Computed values

[r²SCAN with a full core hole] low-density a-InGaZnO₄ model with ρ = 5.24 g·cm⁻³, O atom (of a hydroxyl; neighbours In at 2.14 Å (which has 5 O), In at 2.16 Å (5 O), Zn at 2.26 Å (5 O); H at 0.984 Å; 0.98 Å from the defect) at interstitial H (charge +1; as a hydroxyl; nearest metals In at 2.6 Å, Zn at 2.6 Å, Ga at 2.7 Å, In at 2.8 Å and Zn at 2.8 Å), 1 eV smearing, energy calibration from the experimental ZnO peak position (remark: not checked against measurements; a learned potential made the glass): cross section at the 1st of 2 maxima in the O K-edge NEXAFS spectrum = 1.04 Mb, cross section at the 2nd of 2 maxima in the O K-edge NEXAFS = 1.18 Mb